Simulation summary

VNb₂Ta₃N₆ (Pm) (ε_biax = -3% in the (100) plane) was studied in PBE, where its longest distance from Nb to its first shell of neighbours equals 2.334 Å and its strain normal to the (100) plane equals 1.926 %. Nb2CSi (Pmmn) (at 3 GPa) was studied in PBE, where its longest distance from Nb to its first shell of neighbours equals 2.378 Å and its change in volume equals -1.559 %. Within LDA, Nb₂TaSrO₆ (Amm2) (+0.8% strain applied along the [001] axis) is found to have a longest distance from Nb to its first shell of neighbours of 2.164 Å and a mean transverse strain of -0.177 %. W₅Nb₂ (C2/m) (ε_biax = -1% in the (010) plane) was studied in PBEsol, where its longest distance from Nb to its first shell of neighbours equals 2.772 Å and its strain normal to the (010) plane equals 0.917 %.